Relaxed structures from a DFT study of As on Al's site at the As core of the 90° Shockley partial in AlAs (F-43m)

They can include metastable forms and reference structures, such as a clean host or a free molecule. Learned potentials proposed many of the starting structures, and made any amorphous part.

The defect in the dipole's cell (Al287As289, charge +2), relaxed in r2SCAN:
576
Lattice="19.6482 -19.728 0.0167 22.0094 19.728 -0.0284 0 0 16.0645" pbc="T T T"
As 20.442 -16.856 0.024
Al 22.738 -16.022 0.027
As 15.682 -13.563 0.017
As 22.635 -13.563 0.014
Al 18.008 -12.738 0.018
As 10.994 -10.297 0.035
As 17.978 -10.274 0.01
Al 20.301 -9.454 0.006
Al 13.324 -9.45 0.006
Al 29.522 -6.228 0.009
Al 8.62 -6.137 0.022
As 29.568 -3.772 -0.006
As 36.247 -3.759 0.008
As 8.537 -3.668 0.025
Al 3.818 -2.868 0.026
Al 1.102 0.416 0.04
As 35.479 2.8 -0.011
As 7.64 2.887 -0.006
Al 37.788 3.704 -0.011
Al 16.68 3.756 -0.01
As 30.654 6.101 0.036
As 16.742 6.195 -0.003
As 23.634 6.173 -0.008
Al 32.999 6.933 0.023
Al 19.046 7.005 -0.009
Al 25.967 6.987 -0.001
As 19.063 9.455 -0.001
As 26.003 9.451 0
Al 14.459 10.231 0.018
Al 21.366 10.285 -0.005
Al 28.331 10.273 0.014
As 21.324 12.746 -0.005
As 28.308 12.743 0.001
Al 16.707 13.52 -0.002
Al 23.632 13.567 -0.005
As 23.515 16.028 -0.009
Al 18.861 16.842 -0.006
As 3.448 -0.42 0.099
Al 7.995 0.429 0.071
Al 30.631 3.617 0.075
As 14.427 12.672 0.06
Al 31.877 -3.05 0.187
Al 14.072 0.638 0.157
As 32.388 -0.663 0.61
Al 11.523 0.646 1.531
As 12.254 -3.609 1.872
As 28.806 -0.482 1.929
As 34.507 -0.465 1.874
Al 24.366 0.428 1.918
As 10.965 2.982 1.939
As 16.986 -16.814 2.024
Al 19.309 -16.008 2.032
As 19.184 -13.553 2.024
As 26.068 -13.521 1.996
Al 14.477 -12.779 2.024
Al 21.493 -12.733 2.021
As 14.475 -10.294 2.019
As 21.454 -10.275 2.013
As 28.336 -10.267 1.993
Al 16.812 -9.46 2.019
Al 30.65 -9.512 2.002
Al 9.829 -9.423 2.038
Al 23.758 -9.446 2.01
As 30.64 -7.084 2.003
As 16.855 -6.987 2.018
As 23.784 -6.991 2.002
As 9.84 -6.926 2.028
Al 19.194 -6.169 2.009
Al 26.092 -6.185 1.997
Al 12.189 -6.1 1.96
As 5.044 -3.673 2.036
As 19.327 -3.703 2.007
As 26.182 -3.725 1.988
Al 14.679 -2.857 1.975
Al 21.669 -2.863 1.992
Al 28.487 -2.938 1.997
Al 35.073 -2.865 1.972
As 15.188 -0.428 2.04
As 22.01 -0.411 1.97
Al 17.506 0.424 1.994
Al 39.319 0.477 1.951
As 4.24 2.869 2.011
As 17.754 2.875 1.996
As 24.687 2.876 1.98
Al 34.171 3.48 1.971
Al 20.068 3.713 1.993
Al 27.058 3.676 1.988
Al 6.492 3.765 1.977
Al 13.238 3.828 1.996
As 34.164 6.013 2.029
As 27.139 6.145 2.002
As 20.174 6.169 1.999
As 13.296 6.25 2.001
Al 8.708 7.028 1.958
Al 15.609 7.003 2.007
Al 22.488 7.003 1.999
Al 29.486 6.951 2.043
As 15.614 9.441 2.022
As 29.514 9.438 2.022
As 22.523 9.464 2.003
Al 17.91 10.265 2.006
Al 24.842 10.288 2.006
As 17.868 12.717 2.002
As 24.816 12.754 2.003
Al 20.158 13.553 2.004
Al 27.137 13.587 2.01
As 20.039 16.016 1.996
Al 22.328 16.851 1.999
As 21.989 19.31 2.026
Al 32.93 -6.292 2.105
Al 7.367 -2.801 2.065
Al 4.671 0.427 2.067
As 31.746 2.741 2.127
As 32.879 -3.865 2.229
As 7.066 -0.346 2.19
Al 31.07 0.357 2.388
As 11.819 -0.424 3.736
Al 11.181 -2.813 3.936
Al 27.684 0.414 3.885
As 20.466 -16.848 4.037
Al 22.763 -16.02 4.04
As 22.64 -13.565 4.03
As 15.701 -13.523 4.036
Al 18.033 -12.721 4.032
Al 24.932 -12.734 4.021
As 10.993 -10.294 4.037
As 17.99 -10.264 4.025
As 24.888 -10.285 4.015
Al 27.188 -9.485 4.005
Al 13.317 -9.423 4.02
Al 20.311 -9.449 4.02
As 20.344 -6.989 4.013
As 27.185 -7.048 4.006
As 13.34 -6.93 3.998
Al 29.5 -6.331 4.009
Al 22.66 -6.16 4.009
Al 15.696 -6.14 4.021
Al 8.684 -6.034 4.04
As 29.489 -3.914 3.991
As 15.798 -3.663 4.022
As 22.78 -3.701 4
As 36.262 -3.734 3.962
As 8.712 -3.511 4.046
Al 3.809 -2.874 4.035
Al 18.184 -2.866 4.01
Al 25.098 -2.877 3.993
As 3.495 -0.417 4.042
As 18.538 -0.416 4.038
As 25.381 -0.421 3.966
As 38.319 -0.427 4.013
Al 1.166 0.43 4.022
Al 14.089 0.428 4.039
Al 20.897 0.426 3.999
As 28.206 2.836 4.019
As 14.331 2.883 3.971
As 21.195 2.877 3.999
As 35.503 2.917 4.029
As 7.563 3.012 4.013
Al 16.633 3.708 4
Al 23.532 3.712 3.99
Al 9.842 3.821 3.979
Al 37.866 3.766 4.016
As 16.725 6.159 4.011
As 23.644 6.175 4.002
As 9.858 6.253 3.961
Al 32.993 6.939 4.016
Al 12.154 7.04 4.004
Al 19.031 6.986 4.006
Al 25.977 6.998 4.006
As 19.056 9.441 4.009
As 12.153 9.469 4.009
As 26.022 9.47 4.01
Al 14.469 10.225 4.035
Al 21.36 10.274 4.01
Al 28.354 10.309 4.021
As 21.322 12.734 4.009
As 28.361 12.798 4.013
Al 16.72 13.529 4.004
Al 23.63 13.557 4.009
As 23.514 16.017 4.001
Al 18.882 16.798 4.019
Al 30.618 3.616 4.12
As 30.648 6.098 4.073
As 14.451 12.659 4.072
Al 31.706 -3.039 4.23
Al 8.046 0.617 4.291
As 31.185 -0.619 4.757
As 36.485 0.904 5.088
Al 10.372 0.641 5.384
As 28.876 -0.617 5.756
As 34.744 -0.554 5.893
As 10.978 2.961 5.942
As 19.19 -13.544 6.045
As 26.069 -13.518 6.045
Al 21.499 -12.73 6.04
As 14.497 -10.25 6.029
As 21.453 -10.274 6.031
As 28.342 -10.263 6.015
Al 30.65 -9.489 6.036
Al 9.829 -9.424 6.045
Al 16.831 -9.441 6.032
Al 23.757 -9.45 6.022
As 30.645 -7.053 6.039
As 16.868 -6.976 6.019
As 23.776 -6.998 6.019
As 9.842 -6.927 6.043
Al 19.203 -6.164 6.02
Al 26.085 -6.207 6.015
Al 12.188 -6.093 6.025
As 26.155 -3.757 6.009
As 5.019 -3.705 6.037
As 19.332 -3.702 6.01
As 12.248 -3.598 6.024
Al 28.465 -3.035 5.986
Al 35.169 -3.014 5.999
Al 21.671 -2.864 6.009
Al 7.33 -2.826 6.042
As 22.004 -0.414 6.007
Al 24.33 0.443 5.987
Al 39.468 0.442 6.031
As 4.23 2.875 6.045
As 17.737 2.869 6.011
As 24.669 2.889 6.006
Al 20.061 3.704 6.006
Al 27.027 3.705 6.003
Al 6.491 3.766 6.045
Al 13.251 3.768 5.963
As 13.293 6.205 5.996
As 20.17 6.163 6.013
As 27.128 6.167 6.021
As 34.204 6.181 6.037
Al 8.713 7.026 5.984
Al 15.599 6.991 6.018
Al 22.486 6.994 6.011
As 15.613 9.433 6.04
As 22.519 9.454 6.017
As 29.509 9.455 6.035
Al 17.911 10.258 6.014
Al 24.839 10.275 6.019
As 17.875 12.712 6.008
As 24.807 12.738 6.017
Al 20.17 13.545 6.021
Al 27.126 13.565 6.017
As 20.063 16.008 6.021
Al 22.359 16.844 6.018
As 22.126 19.307 6.032
As 17.036 -16.829 6.051
Al 19.34 -15.996 6.053
Al 14.525 -12.717 6.051
Al 32.947 -6.289 6.093
Al 14.657 -2.837 6.054
As 6.809 -0.415 6.149
As 15.006 -0.379 6.144
Al 4.518 0.419 6.099
Al 17.399 0.425 6.051
Al 34.291 3.728 6.088
Al 29.473 6.975 6.057
As 32.918 -3.844 6.169
As 31.951 2.866 6.152
Al 32.562 0.496 6.444
As 10.354 -0.394 7.702
As 25.538 -0.414 7.932
Al 35.942 0.347 7.89
Al 27.925 0.42 7.884
Al 9.874 3.797 7.948
Al 24.927 -12.691 8.039
As 17.981 -10.272 8.044
As 24.902 -10.245 8.032
Al 20.304 -9.451 8.039
Al 13.325 -9.44 8.041
Al 27.209 -9.445 8.022
As 13.367 -6.965 8.015
As 20.34 -6.988 8.033
As 27.23 -6.993 8.025
Al 15.716 -6.163 8.032
Al 22.659 -6.159 8.027
Al 29.54 -6.21 8.041
As 36.295 -3.792 8.023
As 15.846 -3.7 8.024
As 22.786 -3.694 8.019
As 29.607 -3.744 8.028
Al 18.209 -2.878 8.024
Al 25.11 -2.861 8.008
Al 10.862 -2.82 7.952
As 18.563 -0.431 8.015
As 38.283 -0.436 7.991
Al 20.889 0.429 8.004
As 35.485 2.802 8.05
As 7.638 2.887 8.029
As 21.188 2.879 8.016
As 28.237 2.86 7.988
As 14.356 3.032 8.013
Al 23.523 3.719 8.014
Al 37.818 3.693 8.03
Al 16.68 3.756 8.021
As 9.858 6.23 7.986
As 16.742 6.194 8.027
As 23.633 6.176 8.024
Al 12.161 7.004 8.006
Al 19.046 7.007 8.022
Al 25.966 6.99 8.032
Al 32.987 6.97 8.05
As 12.159 9.436 8.014
As 19.062 9.459 8.027
As 26.002 9.454 8.033
Al 14.462 10.23 8.049
Al 21.369 10.28 8.028
Al 28.33 10.275 8.045
As 21.33 12.738 8.031
As 28.307 12.745 8.033
Al 16.729 13.486 8.024
Al 23.64 13.56 8.031
As 23.53 16.018 8.031
Al 18.906 16.83 8.027
As 20.462 -16.851 8.071
Al 22.753 -16.016 8.068
As 15.688 -13.57 8.054
As 22.644 -13.556 8.05
Al 18.014 -12.736 8.054
As 10.989 -10.271 8.062
Al 8.619 -6.134 8.054
As 8.536 -3.666 8.058
Al 3.831 -2.872 8.063
As 3.494 -0.421 8.142
Al 1.168 0.425 8.105
Al 7.994 0.429 8.107
Al 30.629 3.637 8.12
As 30.649 6.117 8.066
As 14.435 12.673 8.09
Al 31.926 -3.019 8.237
Al 14.07 0.638 8.189
As 32.489 -0.609 8.734
Al 11.522 0.646 9.562
As 34.767 -0.622 9.81
As 12.252 -3.606 9.905
As 28.828 -0.474 9.941
As 26.069 -13.52 10.031
As 21.453 -10.277 10.045
As 28.337 -10.267 10.026
Al 30.651 -9.516 10.034
Al 23.758 -9.446 10.042
As 30.641 -7.086 10.034
As 23.787 -6.989 10.034
Al 19.195 -6.168 10.042
Al 26.095 -6.181 10.028
Al 12.188 -6.096 9.995
As 19.327 -3.702 10.04
As 26.19 -3.72 10.016
Al 35.145 -3.051 10.046
Al 14.678 -2.856 10.009
Al 21.667 -2.862 10.023
Al 28.498 -2.934 10.026
As 22.009 -0.41 10.003
Al 17.504 0.426 10.028
Al 24.364 0.431 9.951
Al 39.33 0.426 10.031
As 17.753 2.876 10.028
As 24.686 2.879 10.012
As 10.965 2.982 9.97
Al 20.067 3.715 10.026
Al 27.057 3.68 10.022
Al 6.493 3.765 10.015
Al 13.238 3.827 10.028
As 27.138 6.148 10.035
As 34.152 6.072 10.04
As 13.296 6.249 10.033
As 20.172 6.172 10.031
Al 8.709 7.027 9.991
Al 15.609 7 10.038
Al 22.487 7.003 10.034
As 22.522 9.463 10.039
Al 17.913 10.26 10.04
Al 24.842 10.287 10.042
As 17.872 12.711 10.044
As 24.817 12.752 10.043
Al 20.163 13.548 10.04
Al 27.138 13.586 10.046
As 20.049 16.006 10.038
Al 22.337 16.849 10.034
As 22.011 19.305 10.047
As 16.991 -16.849 10.063
Al 19.303 -16.016 10.071
As 19.181 -13.559 10.06
Al 14.482 -12.774 10.06
Al 21.49 -12.736 10.055
As 14.478 -10.29 10.051
Al 16.814 -9.458 10.053
Al 9.825 -9.415 10.074
As 16.857 -6.986 10.05
As 9.839 -6.92 10.062
Al 32.933 -6.31 10.14
As 5.046 -3.675 10.077
Al 7.368 -2.803 10.103
As 15.187 -0.427 10.073
Al 4.681 0.427 10.121
As 4.243 2.868 10.054
Al 34.198 3.573 10.052
Al 29.483 6.957 10.08
As 15.615 9.438 10.052
As 29.512 9.443 10.055
As 7.073 -0.347 10.232
As 31.76 2.778 10.166
As 32.887 -3.876 10.273
Al 31.062 0.406 10.458
As 11.816 -0.422 11.768
Al 27.694 0.412 11.909
Al 35.737 0.414 11.946
As 24.883 -10.289 12.048
Al 27.184 -9.49 12.037
As 27.18 -7.053 12.037
As 20.341 -6.997 12.045
As 13.34 -6.929 12.03
Al 29.495 -6.342 12.042
Al 22.657 -6.164 12.039
As 29.483 -3.925 12.016
As 22.779 -3.704 12.029
Al 18.183 -2.866 12.042
Al 25.097 -2.878 12.02
Al 11.181 -2.811 11.97
As 25.388 -0.422 11.991
As 38.117 -0.428 11.974
Al 20.897 0.426 12.031
As 28.207 2.835 12.049
As 14.33 2.883 12.004
As 21.194 2.878 12.031
As 35.455 2.855 12.04
As 7.565 3.009 12.047
Al 16.633 3.708 12.033
Al 23.532 3.712 12.024
Al 37.798 3.693 12.031
Al 9.844 3.817 12.012
As 9.857 6.249 11.994
As 16.724 6.159 12.044
As 23.644 6.175 12.036
Al 12.153 7.034 12.036
Al 19.03 6.987 12.041
Al 25.977 6.997 12.042
As 19.054 9.441 12.047
As 12.15 9.462 12.041
As 26.022 9.469 12.046
Al 21.358 10.276 12.047
As 21.318 12.735 12.05
As 28.361 12.797 12.049
Al 23.625 13.56 12.047
As 23.506 16.02 12.046
Al 18.877 16.847 12.032
As 20.454 -16.856 12.078
Al 22.751 -16.025 12.078
As 15.681 -13.573 12.063
As 22.633 -13.57 12.064
Al 18.007 -12.745 12.064
Al 24.926 -12.738 12.054
As 10.992 -10.288 12.072
As 17.981 -10.282 12.056
Al 20.302 -9.459 12.052
Al 13.317 -9.422 12.052
Al 15.696 -6.139 12.053
Al 8.684 -6.036 12.077
As 36.279 -3.773 12.076
As 15.798 -3.663 12.055
As 8.712 -3.513 12.084
Al 3.802 -2.874 12.074
As 3.475 -0.419 12.084
As 18.538 -0.415 12.071
Al 1.134 0.419 12.071
Al 14.086 0.429 12.072
As 30.646 6.104 12.107
Al 32.991 6.947 12.057
Al 14.467 10.212 12.068
Al 28.354 10.309 12.058
As 14.449 12.642 12.106
Al 16.721 13.503 12.059
Al 30.618 3.622 12.166
Al 31.696 -3.055 12.274
Al 8.047 0.615 12.332
As 31.173 -0.634 12.765
Al 10.373 0.641 13.422
As 28.873 -0.628 13.782
As 28.336 -10.27 14.047
As 23.768 -7.006 14.05
Al 26.077 -6.215 14.046
As 26.144 -3.763 14.036
As 19.333 -3.705 14.041
Al 28.454 -3.047 14.013
Al 21.672 -2.867 14.039
As 34.797 -0.482 13.968
As 22.008 -0.416 14.036
Al 24.335 0.439 14.016
Al 39.269 0.414 14.014
As 17.737 2.869 14.044
As 24.669 2.886 14.038
As 10.981 2.96 13.976
Al 20.061 3.704 14.039
Al 27.027 3.699 14.037
Al 13.253 3.767 13.996
As 13.293 6.204 14.029
As 20.169 6.162 14.046
Al 8.71 7.02 14.015
Al 22.486 6.994 14.045
As 20.032 16.024 14.05
Al 22.323 16.859 14.049
As 21.992 19.316 14.041
As 16.96 -16.856 14.072
Al 19.28 -16.03 14.079
As 19.167 -13.57 14.075
As 26.065 -13.522 14.077
Al 14.512 -12.734 14.07
Al 21.479 -12.747 14.071
As 14.493 -10.263 14.057
As 21.442 -10.288 14.063
Al 23.747 -9.459 14.053
Al 30.645 -9.498 14.068
Al 9.832 -9.432 14.085
Al 16.825 -9.449 14.061
As 30.635 -7.066 14.072
As 16.866 -6.983 14.05
As 9.844 -6.933 14.08
Al 32.938 -6.304 14.123
Al 19.202 -6.167 14.051
Al 12.188 -6.096 14.058
As 5.016 -3.705 14.072
As 12.249 -3.599 14.057
Al 35.112 -2.939 14.063
Al 7.327 -2.826 14.077
Al 14.657 -2.837 14.087
Al 4.505 0.415 14.134
Al 17.399 0.425 14.084
As 4.228 2.872 14.077
Al 34.271 3.683 14.08
Al 6.489 3.763 14.078
As 34.198 6.148 14.064
As 27.131 6.162 14.055
Al 15.599 6.989 14.052
Al 29.477 6.972 14.095
As 15.611 9.429 14.076
As 22.518 9.454 14.051
As 29.511 9.452 14.071
Al 17.908 10.256 14.056
Al 24.838 10.276 14.053
As 17.87 12.706 14.065
As 24.804 12.739 14.052
Al 20.155 13.561 14.053
Al 27.124 13.565 14.051
As 32.899 -3.874 14.198
As 6.799 -0.416 14.185
As 15.005 -0.379 14.177
As 31.936 2.824 14.178
Al 32.56 0.432 14.454
As 10.356 -0.396 15.737
Al 27.929 0.41 15.923
As 13.366 -6.972 16.046
Al 25.108 -2.866 16.041
Al 10.863 -2.822 15.984
As 18.565 -0.433 16.046
As 25.539 -0.42 15.963
Al 35.836 0.326 16.038
Al 20.891 0.427 16.034
As 21.189 2.877 16.048
As 28.235 2.85 16.021
As 14.357 3.033 16.047
Al 23.524 3.716 16.046
Al 9.875 3.797 15.98
As 9.857 6.229 16.018
Al 12.16 7.004 16.039
As 12.157 9.435 16.047
Al 24.919 -12.699 16.069
As 24.893 -10.253 16.064
Al 27.2 -9.455 16.053
As 20.338 -6.99 16.064
As 27.215 -7.008 16.057
Al 15.715 -6.167 16.063
Al 22.657 -6.162 16.059
As 15.847 -3.703 16.055
As 22.784 -3.697 16.05
Al 18.21 -2.88 16.055
As 38.198 -0.429 16.052
